| Formula | Space group | Functional | Result |
|---|---|---|---|
| cubic ordered Ba0.25Sr0.75O | Pm-3m, no. 221 | r2SCAN | κL along the highest-κ direction at 300 K (r2SCAN, BTE) 4.03 W m⁻¹ K⁻¹ |
| MgZn4S5 | P3m1 | r2SCAN | κL along the highest-κ direction at 300 K (r2SCAN, BTE) 22.89 W m⁻¹ K⁻¹; r2SCAN isotope effect P = (κ_pure − κ_nat)/κ_nat on the lattice thermal conductivity at 300 K 5.0 % |
| rhombohedral La3YSe6 | R-3, no. 148 | r²SCAN+rVV10 | κL along the highest-κ direction at 300 K (r2SCAN, BTE) 2.31 W m⁻¹ K⁻¹ |
| tetragonal CdBe4Te5 | I-4m2, no. 119 | r²SCAN+rVV10 | κL along the highest-κ direction at 300 K (r2SCAN, BTE) 13.61 W m⁻¹ K⁻¹ |